DFT results

r²SCAN + harmonic transition-state theory predicts that an unsaturated Ga bond with As_2O back-bonds near the interface of Al2O3 on cation-terminated In0.5Ga0.5As(001) (0.5 Å into the In0.5Ga0.5As from interface 1, the upper cation-terminated (001) face of In0.5Ga0.5As against Al2O3, total charge -1, reaction: Ga-H + H in a bond of the channel → bare Ga + H2) (remark: one path at one site in one model; the bonds that change differ from those named; only H's modes are counted, with one too many at the saddle; no tunnelling; not checked against measurements) has a hydrogen/deuterium rate ratio of the forward reaction at 125 °C of 0.9, a hydrogen/deuterium rate ratio of the forward reaction at 400 °C of 0.9, a reverse H/D kinetic isotope effect at 125 °C of 1.4 and a reverse H/D kinetic isotope effect at 400 °C of 1.3.
r²SCAN + harmonic transition-state theory gives a regular Al-O bond near the interface of amorphous Al2O3 on amorphous InGaZn4O7 (1.3 Å into the amorphous Al2O3 from interface 2, total charge 0, reaction: Al-O + H2 → Al-H + H-O) (remark: one path at one site in one model; more than one step, with one saddle converged; only H's modes are counted, with one too many at the saddle; no tunnelling; not checked against measurements) a hydrogen/deuterium rate ratio of the forward reaction at 125 °C of 0.5, a hydrogen/deuterium rate ratio of the forward reaction at 400 °C of 0.8, a reverse H/D kinetic isotope effect at 125 °C of 0.8 and a reverse H/D kinetic isotope effect at 400 °C of 0.9.
r²SCAN + harmonic transition-state theory gives regular silicon-silicon bond near the interface of Si4O5N2 on Si(001) (0.1 Å into the amorphous Si4O5N2 from interface 2, total charge 0, reaction: among the atoms of Si-Si + H2O, a step that breaks Si-Si and O-H and forms Si-H, Si-O and Si-H) (remark: one path at one site in one model; a more direct path may be much lower; only H's modes are counted; no tunnelling; not checked against measurements) a hydrogen/deuterium rate ratio of the forward reaction at 125 °C of 5.5, a hydrogen/deuterium rate ratio of the forward reaction at 400 °C of 2.9, a reverse H/D kinetic isotope effect at 125 °C of 2.8 and a reverse H/D kinetic isotope effect at 400 °C of 1.9.
r²SCAN + harmonic transition-state theory predicts that O-vacancy defect near the interface of an amorphous HfO2 film on amorphous In3GaZn2O8 (6.3 Å into the amorphous In3GaZn2O8 from interface 2, total charge 0, reaction: the O vacancy + H2 → 2 H on its cations) (remark: one path at one site in one model; may include a change elsewhere in the stack; only H's modes are counted; no tunnelling; not checked against measurements) has a hydrogen/deuterium rate ratio of the forward reaction at 125 °C of 2.7, a hydrogen/deuterium rate ratio of the forward reaction at 400 °C of 2.2, a reverse H/D kinetic isotope effect at 125 °C of 1.8 and a reverse H/D kinetic isotope effect at 400 °C of 1.6.
r²SCAN+rVV10 + harmonic transition-state theory gives a near-interface O dangling bond bonded to two Hf for a-HfO2 on 1L-WSe2 (1.2 Å into the amorphous HfO2 from interface 2, total charge 0, reaction: O-H → bare O + H on a nearby anion) (remark: one path at one site in one model; only H's modes are counted; no tunnelling; not checked against measurements) a hydrogen/deuterium rate ratio of the forward reaction at 125 °C of 3.9 and a hydrogen/deuterium rate ratio of the forward reaction at 400 °C of 2.5.
r²SCAN + harmonic transition-state theory predicts that an O vacancy near the interface of amorphous HfO2 on amorphous SiO2 (2.0 Å into the amorphous HfO2 from interface 1, total charge +2, reaction: H in the O vacancy + H on a nearby anion → the vacancy + H2) (remark: one path at one site in one model; may include a change elsewhere in the stack; only H's modes are counted; no tunnelling; not checked against measurements) has a hydrogen/deuterium rate ratio of the forward reaction at 125 °C of 3.2 and a hydrogen/deuterium rate ratio of the forward reaction at 400 °C of 2.2.
r²SCAN + harmonic transition-state theory predicts that a regular In-O bond near the interface of amorphous Al2O3 on bixbyite In2O3(001) (0.6 Å into the bixbyite In2O3 from interface 2, total charge 0, reaction: In-O + H2O → In-OH + H-O) (remark: one path at one site in one model; the reactants have a lower arrangement; only H's modes are counted, with one too many at the saddle; no tunnelling; not checked against measurements) has a hydrogen/deuterium rate ratio of the forward reaction at 125 °C of 2.6 and a hydrogen/deuterium rate ratio of the forward reaction at 400 °C of 1.7.
r²SCAN + harmonic transition-state theory predicts that V_O close to the interface in SiO2/Si(001) model 2 (1.4 Å into the amorphous SiO2 from interface 1, total charge +1, reaction: Si-H-Si → Si-Si + H on a nearby anion) (remark: one path at one site in one model; only H's modes are counted; no tunnelling; not checked against measurements) has a hydrogen/deuterium rate ratio of the forward reaction at 125 °C of 1.9, a hydrogen/deuterium rate ratio of the forward reaction at 400 °C of 1.6, a reverse H/D kinetic isotope effect at 125 °C of 4.8 and a reverse H/D kinetic isotope effect at 400 °C of 2.7.